First-principles data

compound & method & result \\
\hline
CH3CH(CH2)NCHCNC on Ni-terminated δ-Ni2Si(100), axes b < a < c & rev-vdW-DF2 & d_min(C–Ni), adsorbate C to surface Ni 1.91 Å; d_min(N–Si), adsorbate N to surface Si 1.88 Å; longest C–N bond in the adsorbed species 1.47 Å; longest carbon-carbon bond length in the adsorbate 1.53 Å \\
adsorbed CCHCO on Ni(111) & rev-vdW-DF2 & d_min(C–Ni), adsorbate C to surface Ni 1.82 Å; d_min(O–Ni), adsorbate O to surface Ni 2.02 Å; longest carbon-carbon bond length in the adsorbate 1.45 Å; C-H bond length of the adsorbed species 1.10 Å; C-O bond length of the adsorbed species 1.27 Å \\
CH3CH(CH)CH3 adsorbate on the Al/Ni-terminated NiAl(110) facet & rev-vdW-DF2 & d_min(C–Ni), adsorbate C to surface Ni 2.00 Å; d_min(C–Al), adsorbate C to surface Al 2.02 Å; d_min(H–Ni), adsorbate H to surface Ni 1.75 Å; C-H bond length of the adsorbed species 1.16 Å; longest carbon-carbon bond length in the adsorbate 1.54 Å \\